DFT results

compound  space group  system  theory  remark  result
Ta5N6  P63/mcm  O migration by the interstitial mechanism  r2SCAN+rVV10 on rescaled r2SCAN geometries  not checked against measurements; the real crystal is probably full of vacancies, unlike this ideal one; a lower path may have been missed  migration barrier for diffusion along [001] (without zero-point energy) 2.03 eV; migration barrier for diffusion along [001] (with zero-point energy from r2SCAN) 1.98 eV
hexagonal MoP (molybdenum phosphide)  P-6m2, no. 187  Cl interstitial migration, pathway passes through substitutional Cl on the P site, with the P atom kicked out  RPBE on rescaled r2SCAN geometries  not checked against measurements; the small cell strains the saddle, raising its energy; reaching this path from the most stable site may cost more  migration barrier for diffusion along [001] (without zero-point energy) 2.46 eV; migration barrier for diffusion along [001] (with zero-point energy from r2SCAN) 2.43 eV
hexagonal NbSi2 (niobium disilicide)  P6222, no. 180  P interstitial migration, pathway passes through substitutional P on the Si site, with the Si atom kicked out  RPBE on rescaled r2SCAN geometries  not checked against measurements  migration barrier for diffusion along [001] (without zero-point energy) 0.65 eV; migration barrier for diffusion along [001] (with zero-point energy from r2SCAN) 0.63 eV
tetragonal MoSi2 (molybdenum disilicide)  I4/mmm, no. 139  P interstitial migration, pathway passes through substitutional P on the Si site, with the Si atom kicked out  r²SCAN  not checked against measurements  migration barrier for diffusion along [001] (without zero-point energy) 1.28 eV; migration barrier for diffusion along [001] (with zero-point energy) 1.26 eV